Simulation summary

r2SCAN+rVV10 gives a freestanding ZrO₂ membrane with (001) faces and 6 cation layers, derived from the monoclinic P21/c polymorph (with 3 adsorbed H₂O per face in a 27 Å² surface unit cell) (remark: not checked against measurements) a tensile surface stress along the 5.13 Å in-plane lattice vector (compression negative) of -1.14 N/m, a diagonal component of the surface stress tensor perpendicular to the 5.13 Å lattice vector (tension taken as positive) of -4.89 N/m and an absolute shear surface stress along the 5.13 Å lattice vector of 1.25 N/m.